First-principles data

Q: What does B2GP-PLYP-D3(BJ)//ωB97X-D3(BJ) give for the gas-phase ion-pair formation e⁻ + MoO2Cl(NMe2) → MoO2(NMe2)⁺ + Cl⁻ + e⁻ (remark: not checked against measurements)?
A: The thermochemical threshold E_th(0 K) is 8.66 eV.

Task: estimate the optB88-vdW//r2SCAN+rVV10 result for triethylaluminium adsorbed on a full inhibitor layer of (dimethylamino)trimethylsilane (bound by SiMe3(NMe2) → SiC5H14N* + ½ H2; 2.0 per nm²) on clean Mo(110) (1.54 nm² surface unit cell) (remark: not checked against measurements; the inhibitors move aside, over an unknown barrier).
Answer: ΔE_ads for the molecularly adsorbed state (negative = stable) -1.05 eV